Computed values

Cu2HgSiSe2S2 (Fmm2) by HSE06 with spin–orbit coupling → intrinsic carrier concentration n_i at T = 900 K 1.8e+16 per cm³
Sr4SbNTe (#63) by r2SCAN with spin–orbit coupling (remark: The undoped crystal's own electrons and holes change the coefficient by 10 μV/K or more up to 10¹⁹ per cm³ at 900 K, and the second set's often at heavier doping and lower temperature too. Those values hang on the gap, and on giving electrons and holes the same relaxation time. r2SCAN usually makes a gap too narrow. HSE06 gives these bands a gap of 1.09 eV) → intrinsic carrier concentration n_i at T = 600 K 3.6e+16 per cm³, intrinsic carrier concentration n_i at T = 900 K 7.2e+17 per cm³